| Compound | System | Functional | Remark | VBM relative to wurtzite, aligned at the anions [eV] | Shift of the conduction band minimum from its wurtzite-phase value, referenced to the anions [eV] |
|---|---|---|---|---|---|
| sphalerite-structure ZnS:Mg (41.7 at.% of cations) | fully relaxed Zn28Mg20S48 supercell, one special quasi-random structure | HSE06 on r²SCAN+rVV10 geometries | not checked against measurements | -0.02 | -0.06 |
| rock salt ZnO with Li on 4.17% of the cation sites and Al on 4.17% of the cation sites | stress-free, one quasi-random Zn44Li2Al2O48 cell | HSE06 on r²SCAN+rVV10 geometries | not checked against measurements | -0.03 | 0.29 |
| rocksalt-structured AlN with 16.7% of its cation sites taken by Be and 16.7% by Sn | fully relaxed Al32Be8Sn8N48 supercell, one special quasi-random structure | HSE06 on r²SCAN+rVV10 geometries | not checked against measurements | 0.06 | 1.03 |
| rock salt AlN with Sb on 4.17% of the cation sites | stress-free, one quasi-random Al46Sb2N48 cell | HSE06 on r²SCAN+rVV10 geometries | not checked against measurements | 1.44 | 1.43 |